Simulation summary

crystal, space group, case, functional, remark, result
triclinic Hf4 O7 S1, "P1, #1", "ε_[010] = +2%, uniaxial", DFT-PBE, -, harmonic mean of the directional hole effective masses 1.481 m_0
tetragonal Pb2BiTaO6 (lead bismuth tantalum oxide), "P4/mmm, #123", -, DFT-r2SCAN, -, a-axis length 4.236 Å; c-axis length 8.504 Å; crystallographic density Dx 9.798 g cm⁻³; mean nearest-neighbour distance 2.229 Å
trigonal MgZn2O3 (magnesium zinc oxide), "P3m1, #156", (0001) in-plane biaxial strain of +1.2%, DFT-PBEsol, -, a-axis length 3.294 Å; c-axis length 15.31 Å; crystallographic density Dx 4.689 g cm⁻³; mean nearest-neighbour distance 1.982 Å; minimum distance from O to its nearest neighbors 1.971 Å; longest O–neighbour distance in the first coordination sphere 1.998 Å
monoclinic Sr2HfRuO6 (strontium hafnium ruthenium oxide), "C2/m, #12", (100) in-plane biaxial strain of +0.5%, DFT-PBEsol, -, computed VBM–CBM gap 0.00 eV
tetragonal MoVB2 (molybdenum vanadium boride), "I41md, #109", -, SevenNet-0 (machine-learned potential), -, formation enthalpy -0.71 eV/atom
rhombohedral As2 Ga4 In1 Sb3, "R3m, #160", -, DFT-PBEsol, -, crystallographic density Dx 5.527 g cm⁻³; mean nearest-neighbour distance 2.568 Å; a-axis length 4.252 Å; c-axis length 52.33 Å; Sb-site bond length averaged over the 4 nearest neighbours 2.653 Å
tetragonal TiAgSi2 (titanium silver silicide), "P4/nmm, #129", -, PET-OMAD-S (machine-learned potential), -, mean atomic volume 14.8 Å^3/atom
tetragonal Ru-Co-Pt-Ni compound Ru4CoPtNi2, "P4/mmm, #123", -, vdW-DF, doubtful: it includes the strain energy of another functional's geometry, formation enthalpy 0.21 eV/atom